First-principles data

r2SCAN+SOC run on CdK₂Cs₂As₂ (space group R3̄m) finished: SOC-corrected r2SCAN band gap = 0.93 eV